DFT results

hydroxylated (101) surface of α-cristobalite SiO$_2$, 4.9 OH nm⁻², all single silanols, reaction O-Mn(iPr-amd)* + H2O → O-Mn(OH)* + HiPr-amd (co-reactant's ligand exchange; following O-H* + Mn(iPr-amd)2 → O-Mn(iPr-amd)* + HiPr-amd; the grafted Mn is bonded to one O and one OH of the surface; iPr-amd = N,N'-diisopropylacetamidinato), periodic surface cell, 1.63 nm²
functional: r²SCAN+rVV10
remark: this method missed its lab check on barriers; a higher saddle may lie on the way; a lower path may exist; the saddle may be that of another motion
activation energy from the adsorbed state: 0.65 eV
saddle-point energy relative to the separated reactants: -0.20 eV
activation energy of the reverse reaction starting from the adsorbed products: 0.88 eV
overall activation energy, largest rise from any state to a later one, with desorption included: 1.71 eV